Compound & Space group & Case & Method & net magnetic moment μ [μB per atom] \\
\hline
Mn1 Ti1 W2 & F$\bar{4}$3m, cubic & (110) slab, 8.6 Å thin film & optB86b-vdW & 0.2 \\